DFT results

PET-OMAD-S (machine-learned potential) predicts that Al2GaSc2N5 in R3m has a V/N of 9.7 Å^3/atom.
r2SCAN gives AuLaSO2 in P21 a V/N of 20.4 Å^3/atom.
HSE06 gives Y3Au2In in P4/mmm a V/N of 24.4 Å^3/atom.
HISS+SOC gives AuSnSb in F-43m a V/N of 25.7 Å^3/atom.
PBEsol gives AlGaBaTe4 in P4/nbm a V/N of 33.7 Å^3/atom.
MACE-MPA-0 (machine-learned potential) gives SnZrSiGeO7 in P1 a V/N of 13.8 Å^3/atom.
r2SCAN+rVV10 predicts that CuCrTe4 in P2/m ((100) plane strained biaxially by -3%) has a V/N of 25.1 Å^3/atom.
PBEsol gives Cu5Pd3 in Cmmm a V/N of 12.6 Å^3/atom.